DFT results

r2SCAN+U gives α-Cu3V2O8 [P-1] a calculated E_g (direct) of 1.17 eV.